When AlH3I adsorbed on Al/Cu-terminated θ-CuAl2(101) is calculated with rev-vdW-DF2, the Al–I bond length in the adsorbate is 2.68 Å.